## bond scission in adsorbed SiFI3 yielding SiFI2* + I* on the Si/Ti-terminated (131) plane of the C54 polymorph of TiSi2 (Miller indices for a < b < c)
harmonic transition-state theory on r²SCAN+rVV10//rev-vdW-DF2 results
remark: the same calculation in rev-vdW-DF2 missed its lab check on barriers; an adsorbate has partly split; close to its periodic image, so may depend on the cell's size; it probably has a faster way to split; no saddle, as the path falls straight to the products
log10 of the forward rate coefficient in s⁻¹ at 200 °C: 13.0
log10 of the forward rate coefficient in s⁻¹ at 300 °C: 13.1
log10 of the forward rate coefficient in s⁻¹ at 400 °C: 13.1